Ti3Co3RuAl (C2221, No. 20) by r²SCAN+rVV10 (remark: doubtful: it includes the strain energy of another functional's geometry) -> enthalpy of mixing ΔH_mix from the I4/mmm end members Ti3Ru4Al and Ti3Co4Al 18.09 meV per atom
Ti6CoRu7Al2 (C2) by r²SCAN+rVV10 (remark: doubtful: it includes the strain energy of another functional's geometry) -> enthalpy of mixing ΔH_mix from the I4/mmm end members Ti3Ru4Al and Ti3Co4Al -0.475 meV per atom